Calculated properties

Compound, Space group, System, Method, Result
ZrTi4Ir, "C2/m, #12", "Mo_Ti (13-fold site), 1 in 24", r2SCAN, lattice constant a 9.814 Å; lattice constant b 4.511 Å; lattice constant c 5.566 Å; mean distance from the doped site to its 13 nearest neighbours 2.950 Å; change in volume per atom -0.502 %
chalcopyrite ZnSnAs2, -, "Cu_Zn, 1 in 8", r2SCAN, lattice constant a 5.834 Å; lattice constant c 11.79 Å; mean distance from the doped site to its 4 nearest neighbours 2.377 Å; change in volume per atom -0.842 %